First-principles data

Q: What does r2SCAN+rVV10 give for Ag_{Cu} in L21 TiCu2Al (1 in 16)?
A: The density of electronic states g(E) within roughly 0.4 eV on either side of the Fermi level is 0.406 states/eV per atom.